Computed values

Within ωB97X-D3(BJ), gaseous IrCp(CO)⁻ (doublet, anion of: carbonyl(cyclopentadienyl)iridium) is found to have a min. Ir-C distance (centre to ligand) of 1.801 Å, a largest Ir–C separation between centre and ligand of 2.330 Å and a carbon–iridium–cyclopentadienyl angle of 153 deg. tin-doped SiGe (F-43m) with a dopant concentration of 3.7×10²⁰ atoms/cm³ (1.56% of the silicon replaced) (ordered alloy, periodic array of neutral dopants, at the undoped r2SCAN lattice, no spin-orbit coupling) was studied in TASK on r2SCAN geometries (remark: not checked against measurements), where its conduction-band velocity normalised to the undoped value, after correction for supercell folding, at the energy to which one electron per dopant would fill the band equals 1, its retained spectral weight (unfolded conduction band, at the level for 1 electron/dopant) equals 99 %, its Sn contribution to the conduction band at the energy reached by filling it with one electron per dopant equals 0.8 % and its fraction of the conduction band on the replaced host atom prior to doping, at the filling level for one electron per dopant equals 0.7 %. Within rev-vdW-DF2, solid Ru(C18H30)(cod) (C18H30 has SMILES CCc1c(CC)c(CC)c(CC)c(CC)c1CC) (molecular crystal, space group P-1, 2 formula units per primitive cell) (remark: this method missed its lab check on differences between like compounds; this functional's sublimation energies depend on the pseudopotentials) is found to have a static sublimation energy without vibrational contributions of 149.5 kJ mol⁻¹, a sublimation enthalpy at 298 K from the static energy with a −2RT correction of 144.5 kJ mol⁻¹, a static sublimation energy without molecular relaxation of 157.1 kJ mol⁻¹ and an energy change upon gas-phase geometry optimization of a molecule extracted from the crystal of -7.6 kJ mol⁻¹. Within RPA@PBEsol//r2SCAN+rVV10, AlMe2Cl adsorbed on fluorinated anatase TiO2(101), with 5.2 terminal F and 5.2 bridging F per nm² (coverage 0.86 per nm², intact) (remark: not checked against measurements; counts from the monomer, though the vapour can be largely dimers; a bond of the surface opens) is found to have an adsorption energy, defined as E(adsorbate/surface) − E(surface) − E(free adsorbate) of -0.70 eV. Within HISS, an N dangling bond (backed by two Si) near the interface of Si3N4 on Si(001) (1.6 Å into the amorphous Si3N4 from interface 2, total charge +1, reaction: N-H → bare N + H in a nearby bond) (remark: one path at one site in one model; the atom ends bonded to another, not bare; a carrier stays in the bands, so the reacting atoms have another charge; not checked against measurements) is found to have a reverse energy barrier of 1.39 eV and an energy of the final state relative to the initial state of 2.19 eV. Within DFT-PBEsol, Sc-substituted CaTiO$_{3}$ perovskite (2 Sc replacing Ti, 1 O vacancy, 8-f.u. cell) (lowest arrangement found, stress-free, space group P1, pseudocubic axes a ≤ b ≤ c, single domain at 0 K and fixed strain) (remark: the same calculation in r2SCAN+rVV10 missed its lab check; the cell is polar, so this may be a frozen ferroelectric's response; r2SCAN+rVV10 overestimates undoped CaTiO3's permittivity) is found to have an average static dielectric constant of 53.2, a static relative permittivity along the a axis of 61.1, a static relative permittivity along the b axis of 62.6 and a c-axis static dielectric constant of 36.0. vacant O site near the boundary between non-crystalline HfO$_{2}$ and non-crystalline Al$_{2}$O$_{3}$ (4.1 Å into the amorphous HfO2 from interface 2, at a site bonded to 3 Hf) was studied in DFT-HSE06 (remark: one site in one model; this method missed its lab check), where its A$_{iso}$(177Hf) of the atom with the highest spin population, q = +1 equals 148.9 MHz. An O atom (bonded to 2 In and 2 Zn; 3.40 Å from the defect) at an O vacancy (charge 0; the missing O was bonded to 2 In and 1 Zn; nearest metals Zn at 1.7 Å, In at 1.8 Å, In at 2.3 Å, Ga at 3.2 Å and Ga at 3.2 Å) in amorphous InGaZnO$_{4}$ cooled from the melt at 270 K/ps was studied in DFT-r2SCAN (remark: such values missed their lab check; a learned potential made the glass), where its NQCC C_Q for ¹⁷O equals 2.71 MHz and its electric field gradient asymmetry parameter equals 0.78. Copper incorporated on the hafnium sublattice (Cu$_{Hf}$) in monoclinic HfO$_{2}$ (charge 0, spin 1/2, about C1 symmetry, nucleus: O with 2 Hf at 2.06 to 2.09 Å and 1 O at 2.35 Å, with the most spin) was studied in DD-PBE0 on HSE06 geometries (remark: a lower, rearranged state exists), where its isotropic hyperfine parameter a for ¹⁷O equals -42.6 MHz, its electron–nuclear dipolar coupling constant T for ¹⁷O (A∥ = A$_{iso}$ + 2T) equals -117 MHz, its C$_{Q}$(¹⁷O) equals -12.9 MHz and its local spin population from Voronoi analysis equals 0.761 electrons. A substitutional gold atom (Au$_{Ge}$) in diamond-cubic Ge (charge -1) was studied in DFT-r2SCAN (remark: rough, as its electronic state depends on the k-points; sensitive to a small gap between the defect's levels), where its stretching force constant between gold and each of its 3 nearest germanium atoms equals 7.0 eV/Å² and its Au–Ge stretching force constant for the 4th nearest Ge atom equals 5.7 eV/Å². Within r2SCAN on HSE06 geometries, nitrogen incorporated on the oxygen sublattice complexed with hydrogen in an interstitial position (N$_{O}$–H$_{i}$) in α-quartz SiO$_{2}$ (charge -1, spin 1/2, about C1 symmetry, nucleus: H with 1 N at 1.08 Å, part of the defect and with the most spin) (remark: this charge is never the stable one) is found to have an isotropic hyperfine constant a of the ¹H nucleus of 29.2 MHz, a ¹H anisotropic hyperfine constant b (A∥ = a + 2b) of 26.5 MHz and a local spin population from Voronoi analysis of 0.267 electrons. H interstitial near the amorphous Al$_{2}$O$_{3}$/amorphous InGaZn$_{4}$O$_{7}$ interface (0.8 Å into the amorphous Al2O3 from interface 1, bonded to 1 O at charge +1, bonded to 1 Ga at charge -1, Fermi level at the VBM of amorphous InGaZn4O7, against H2 molecules) was studied in DFT-HSE06 (remark: one site in one model; includes a wider rearrangement of the stack; not checked against measurements), where its formation energy for a defect charge of -1 equals 3.35 eV. The band of the Si-H stretch of SiH bonded to three C (one mode per cell) at the reacting site before the step SiH2(g) + H* → SiH3* (at a surface Si atom at a step's edge; with very narrow terraces) on hydrogen-terminated 4H-SiC(000-1) surface with bilayer-high steps (2.6 nm² cell) was studied in DFT-PBEsol (remark: not checked against measurements), where its integrated IR absorption intensity per cell, polarised along the surface normal equals 5.3 km/mol. Within a collision-limit estimate on ωB97M(2)//PBE0-D3(BJ), the gas-phase reaction [V(NH2)4]2 → 2 V(NH2)4 (remark: not checked against measurements; a ground state's spin is unsure) is found to have an upper limit of log10 k∞ (k∞ in s⁻¹) at 200 °C of 9.9, an upper limit of log10 k∞ (k∞ in s⁻¹) at 300 °C of 11.7 and an upper limit of log10 k∞ (k∞ in s⁻¹) at 400 °C of 13.0. Within r2SCAN ΔSCF, a vacant oxygen site complexed with a vacant yttrium site (Va$_{O}$–Va$_{Y}$) in cubic Y$_{2}$O$_{3}$ (charge -1, on the Y site with 6 O at 2.25 to 2.33 Å, atom: Y with 6 O at 2.14 to 2.40 Å, 3.4 Å from the defect) (remark: such values missed their lab check, which had only other elements) is found to have an Y 3d XPS chemical shift vs. the equivalent site in the defect-free crystal of -0.75 eV, an Y 3d XPS chemical shift vs. the mean of all yttrium sites in the defect-free crystal of -0.67 eV, an initial-state component of the yttrium 3d XPS chemical shift, referenced to the same crystallographic site in the defect-free host of -0.75 eV and a final-state contribution to the Y 3d core-level shift relative to the same site in the perfect crystal of 0.00 eV. An O atom (bonded to 2 In, 1 Ga and 1 Zn; 3.52 Å from the defect) at interstitial H (charge +1; as a hydroxyl; nearest metals Zn at 2.4 Å, In at 2.7 Å, Ga at 2.8 Å, In at 2.8 Å and Zn at 3.0 Å) in amorphous In-Ga-Zn oxide (In:Ga:Zn = 5:1:3) was studied in DFT-r2SCAN (remark: such values missed their lab check; a learned potential made the glass), where its NQCC C_Q for ¹⁷O equals 3.57 MHz and its electric field gradient asymmetry parameter equals 0.79. the (10-12) twin boundary in WC-type MoP was studied in DFT-r2SCAN (remark: not checked against measurements), where its work of separation equals 3.71 J m-2. Within ωB97M-V/SMD//B3LYP-D4 with 12 explicit outer waters plus a DLPNO-CCSD(T) correction found without them, ligand substitution in aqueous medium according to [Cu(H$_{2}$O)$_{4}$]⁺ + C$_{3}$H$_{6}$NO$_{2}$⁻ → [Cu(C$_{3}$H$_{6}$NO$_{2}$)(H$_{2}$O)] + 3 H$_{2}$O (ligand, in any protonation state: L-alaninate) (remark: the same calculation in ωB97M-V/SMD missed its lab check; the method's mean absolute error on like measurements is 2.3 log units) is found to have a log10 of the association constant at 25 °C of 8.9. Within ωB97M-V//ωB97X-D3(BJ), the gas-phase dissociation ZrF(OH)⁻ → ZrF + OH⁻ (remark: not checked against measurements; a ground state's spin is unsure) is found to have a D(0 K) of 4.57 eV. The [010] step on the (100) surface of Cu (space group Fm-3m) (unreconstructed, one layer high, from the vicinal (501) surface with terraces 8.9 Å wide, for the Cu atom with 11 neighbours within 3.03 Å) was studied in DFT-PBEsol, where its displacement u$_{⊥}$ from the bulk lattice site (normal to the vicinal plane, positive outwards) equals 0.04 Å, its average bond length change relative to bulk equals -0.3 % and its occupied d-band center relative to the Fermi level equals -2.82 eV. Within ωB97M-V/SMD//B3LYP-D4, the aqueous cleavage of the Ga-As bond of Ga(OH)2(H2O)-AsH2 (a cluster model of GaAs) by water (4 further explicit waters, in pure water, hydrolysis) (remark: this method missed its lab check; includes the metal's uptake of water; the metal may hold too few waters) is found to have a G$_{rel}$ of the reactant complex (RC) at 25 °C, with the infinitely separated reactants set to zero of -4.8 kJ mol⁻¹, a free energy of activation for step 1 (hydrogen transfer) relative to the separate reactants at 25 °C of 76.4 kJ mol⁻¹, a Gibbs free energy of the intermediate (bond intact, no new ligand other than water on the metal) relative to the separated reactants at 25 °C of 34.1 kJ mol⁻¹ and a ΔG of the product complex vs. separated reactants (25 °C) of 6.9 kJ mol⁻¹. Within r2SCAN+rVV10//rev-vdW-DF2, the reaction AlH3(N(CH3)3)* → AlH2(N(CH3)3)* + H* on Al-terminated θ-CuAl2(001) precovered with 8.2 Cl per nm² (1.46 nm² cell) (remark: the same calculation in rev-vdW-DF2 missed its lab check on clean surfaces' barriers; the surface itself rearranges; the saddle has no imaginary mode on a rigid slab; the layer rearranges into a higher form than its reference, and a lower one may exist) is found to have an E$_{a}$ from the adsorbed reactant of 0.72 eV. The reaction B-O + H2 → B-H + H-O of one molecule with one B-O bond in amorphous Si$_{28}$B$_{6}$P$_{4}$O$_{75}$ (BPSG, 3 B : 2 P : 14 Si) (at one 1.37 Å bond picked for a low transition state, with the attacked B bonded to 3 O, and the leaving O to 1 B and 1 Si at an angle of 129° to the bond) was studied in rev-vdW-DF2 on r2SCAN+rVV10 geometries (remark: not checked against measurements; the glass is a bond-switching model), where its E(pre-reaction complex) − E(empty glass) − E(free molecule) equals 0.47 eV. the gas-phase ligand exchange Ga(CH3)3 + SiH2Cl2 → GaH(CH3)2 + SiHCl2CH3 was studied in ωB97X-D3(BJ), where its length of the new gallium–hydrogen bond in the first reaction product equals 1.58 Å, its Mayer's bond order for the new gallium-hydrogen bond in the first-listed product equals 0.94, its Hirshfeld charge of Ga in the first product equals 0.47 e, its distance between the newly bonded Si and C atoms in the second product equals 1.85 Å, its Si–C Mayer bond order in the second product (new bond) equals 1.15 and its Hirshfeld charge of the silicon atom in the second product equals 0.36 e.